Calculated properties

HfTi2N3 (C2/c) by r2SCAN → bulk modulus 278 GPa
ZrO2 (R-3, no. 148) by r2SCAN → D_calc 5.37 g/cm3, energy relative to competing phases 126 meV atom⁻¹, cohesive energy (E_coh) 7.41 eV per atom; vs lab value: ZrO2 (P21/c): cohesive energy = 7.59 eV per atom (atomization enthalpy at 298 K, from measured heats, thermochemical cycle); ZrO2 (monoclinic, P21/c): density = 5.83 g/cm³
(010)-oriented Lu2CdSe4 surface (Pnma, no. 62) by r2SCAN+rVV10 (remark: perhaps lowered by a distortion) → surface energy σ 0.8 J/m^2
BaFe3Si3 (P63/m, no. 176) by r2SCAN → D_calc 4.51 g/cm3, energy relative to competing phases 284 meV atom⁻¹, cohesive energy (E_coh) 4.34 eV per atom, DOS(E_F) 0.32 per eV per atom
(110)-oriented Rh2AgSn surface (Fm-3m, no. 225), slab: large by r2SCAN → r2SCAN E_ad(H2O) -0.40 eV, r2SCAN E_ad(NH3) -0.85 eV, ΔE_ad(H2O) − ΔE_ad(NH3) from DFT with r²SCAN 0.45 eV
Bi7CuIn4Ta3ReO28 (P1, no. 1) by HSE06 → calculated E_g (direct) 1.66 eV, D_calc 8.35 g/cm3
(0001)-oriented K3Y4Te8 surface (R-3m, no. 166) by r2SCAN+rVV10 → work function Φ 6.4 eV
KSr3Nb8O16 (P21/m), no spin by r2SCAN → formation energy from the elements -2.8 eV per atom
(102)-oriented La3GeTe2 surface (Fddd, no. 70) by r2SCAN+rVV10 → surface energy σ 0.8 J/m^2
Ni16TlAl10P2 (P4/mmm, no. 123) by r2SCAN → D_calc 6.61 g/cm3, cohesive energy (E_coh) 4.64 eV per atom, DOS(E_F) 0.561 per eV per atom
La4Si3O12 (I-43d, no. 220) by r2SCAN → formation energy from the elements -3.5 eV per atom
ordered Zr0.125Ti0.875O2 (C2/m, no. 12) by r2SCAN → bulk modulus 195 GPa